| crystal | space group | functional | magnetic moment [μB/atom] |
|---|---|---|---|
| LaPtSb₃ | #57 | DFT-r2SCAN | 0.00 |
| LiAu7 | Fm-3m | DFT-r2SCAN | 0.00 |
| KTaSb2O6 | Pa-3 | DFT-r2SCAN | 0.00 |
| Ba₃Ta₆Si₄O₂₆ | #189 | DFT-r2SCAN | 0.00 |
| PdPt₂Se₃ | #49 | DFT-HSE06 | 0.00 |
| Hg₇Ge₅F₁₈ | #150 | r2SCAN+D4 | 0.00 |
| CsSnON | Pbca | DFT-r2SCAN | 0.00 |
| Ba₃Al₇Si₁₆ | #218 | DFT-r2SCAN | 0.00 |
| TlBiO₂ | #15 | DFT-r2SCAN | 0.00 |
| YSbO₄ | #13 | DFT-r2SCAN | 0.00 |
| AsSe | #139 | rev-vdW-DF2 | 0.00 |
| Ca2ZrSnN4 | R-3m | r2SCAN+rVV10 | 0.00 |